rev-vdW-DF2 predicts that CH2CHCHCH2* dissociation to CH2CHCHCH* + H* at the (111) surface of rhodium (remark: this method missed its lab check) has an activation barrier from the adsorbed reactant of 0.50 eV and an energy of the transition state relative to the gas-phase reactant of -1.82 eV.

r²SCAN+rVV10//rev-vdW-DF2 gives H atom transfer from adsorbed C2H2 to the Si-terminated C54-TiSi2(111) surface, leaving CHC* (remark: the same calculation in rev-vdW-DF2 missed its lab check) an activation barrier from the adsorbed reactant of 1.89 eV and an energy of the transition state relative to the gas-phase reactant of -0.72 eV.

RPBE//rev-vdW-DF2 predicts that CHNC* → CH* + CN* on Ir(111) has an activation barrier from the adsorbed reactant of 0.89 eV.

RPBE//rev-vdW-DF2 predicts that CHNH* → HCN* + H* on the Al-terminated Al3Ti(110) surface has an activation barrier from the adsorbed reactant of 1.12 eV.

optB88-vdW//rev-vdW-DF2 gives the surface reaction SiCl2OC(CH3)(CHC(CH3)(O))(ads) → acac(ads) + SiCl2(ads) on CsCl-type RuSi(110) with Ru/Si termination (acac: acetylacetonate) (remark: the same calculation in rev-vdW-DF2 missed its lab check) an activation barrier from the adsorbed reactant of 1.09 eV.

r²SCAN+rVV10//rev-vdW-DF2 gives the decomposition of adsorbed Al(acac)(CH3) to adsorbed Al(CH3) and an adsorbed acetylacetonate ligand on the Al/Sc-terminated (111) surface of Al3Sc (acac: acetylacetonate) (remark: the same calculation in rev-vdW-DF2 missed its lab check; DFT didn't follow the whole path) an activation barrier from the adsorbed reactant of 0.49 eV.

r²SCAN+rVV10//rev-vdW-DF2 predicts that CH3CHCH2* dissociation to CH3CCH2* + H* at the (0001) surface of cobalt (remark: the same calculation in rev-vdW-DF2 missed its lab check) has an activation barrier from the adsorbed reactant of 0.66 eV and an energy of the transition state relative to the gas-phase reactant of -0.68 eV.

optB88-vdW//rev-vdW-DF2 predicts that Mo(OH)* → MoO* + H* on the Si-terminated Mo3Si(110) surface (remark: the same calculation in rev-vdW-DF2 missed its lab check; the barrier may be too low, as DFT didn't follow the whole path) has an activation barrier from the adsorbed reactant of 1.42 eV.

r²SCAN+rVV10//rev-vdW-DF2 gives the reaction Ta(N(CH3)2)2(NH3)* → Ta(N(CH3)2)2(NH2)* + H* on N-terminated ε-TaN(10-11) (remark: the same calculation in rev-vdW-DF2 missed its lab check) an activation barrier from the adsorbed reactant of 0.66 eV.

optB88-vdW//rev-vdW-DF2 gives Al(N(CH3)2)2Cl(ad) → Al(N(CH3)2)Cl(ad) + N(CH3)2(ad) on CoAl(110) (Al/Co-terminated) (remark: the same calculation in rev-vdW-DF2 missed its lab check; the barrier may be far too high, as the path may not begin at the reactant's lowest pose) an activation barrier from the adsorbed reactant of 0.70 eV and an energy of the transition state relative to the gas-phase reactant of -2.04 eV.

r²SCAN+rVV10//rev-vdW-DF2 predicts that CH3CH2CH2* → CH3CH2CH* + H* on Si-terminated TiSi(210) (b < c < a) (remark: the same calculation in rev-vdW-DF2 missed its lab check; the barrier may be too low, as DFT didn't follow the whole path) has an activation barrier from the adsorbed reactant of 0.70 eV.

RPBE//rev-vdW-DF2 gives CH3NCCH2* → CH2CNCH2* + H* on the Si-terminated CoSi2(111) surface an activation barrier from the adsorbed reactant of 1.65 eV and an energy of the transition state relative to the gas-phase reactant of 0.29 eV.

r²SCAN+rVV10//rev-vdW-DF2 predicts that the reaction Mo(CH2CHCH2)Cp(CO)* → MoCp(CO)* + CH2CHCH2* on Mo(110) (remark: the same calculation in rev-vdW-DF2 missed its lab check) has an activation barrier from the adsorbed reactant of 0.32 eV.

RPBE//rev-vdW-DF2 gives the reaction C2H5* → C2H4* + H* on Si-terminated IrSi(011) (axes b < a < c) an activation barrier from the adsorbed reactant of 1.41 eV.

rev-vdW-DF2 predicts that the reaction H2* → 2 H* on Si-terminated tetragonal MoSi2(112) precovered with 16.9 F per nm² (periodic surface cell of 1.24 square nanometres) (remark: this method missed its lab check on clean surfaces' barriers; the surface itself rearranges; the barrier may be too high, as the path starts above the reactants' lowest state; the layer rearranges into a higher form than its reference, and a lower one may exist; may include a further rebuilding of the surface; the saddle is mainly another motion than the bond's breaking) has an activation barrier from the adsorbed reactant of 1.28 eV and a reverse activation barrier from the separately adsorbed products of 1.24 eV.

r²SCAN+rVV10//rev-vdW-DF2 gives the reaction CH3N(CH2)CHO* → CH3NCHO* + CH2* on Cu(111) (remark: the same calculation in rev-vdW-DF2 missed its lab check) an activation barrier from the adsorbed reactant of 1.09 eV.